compound & case & theory & remark & standard deviation among samples of the formation energy at the energetically most favorable site, charge +2 [eV] & standard deviation among samples of the formation energy at the energetically most favorable site, charge 0 [eV] \\
\hline
O vacancy in low-density a-InGaZnO4 (density 5.53 g/cm³) & EF − E_CBM = 0, Δμ = 0 with respect to ½O2 & HISS & a learned potential made the glass; not checked against measurements & 0.15 & 0.18 \\
missing oxygen atom in amorphous In-Ga-Zn oxide with In, Ga and Zn in the atomic ratio 2:3:1 & EF − E_CBM = 0, Δμ = 0 with respect to ½O2 & DFT (r2SCAN) & a learned potential made the glass; not checked against measurements & 0.15 & 0.12 \\